First-principles data

We ran PBE+D3(BJ) on ZrSn2S6 (#164) (lattice parameters set to Sn2PtS6 values) (remark: without LO-TO splitting) and found that its maximum zone-center phonon frequency (no LO-TO splitting) is 363 cm^-1. We ran PET-MAD-S 1.6 (machine-learned potential) on GeSi3O8 (#65) (+3% (010) biaxial strain, out-of-plane dimension fixed) (remark: without LO-TO splitting) and found that its maximum zone-center phonon frequency (no LO-TO splitting) is 864 cm^-1. We ran PET-MAD-S 1.6 (machine-learned potential) on Au3CsO2 (#164) (remark: doubtful: it relaxed to a cell whose proportions differ from the given one's by over 8%; without LO-TO splitting) and found that its maximum zone-center phonon frequency (no LO-TO splitting) is 537 cm^-1. We ran PBEsol on a sheet of CrS2 (remark: without LO-TO splitting) and found that its maximum zone-center phonon frequency (no LO-TO splitting) is 518 cm^-1.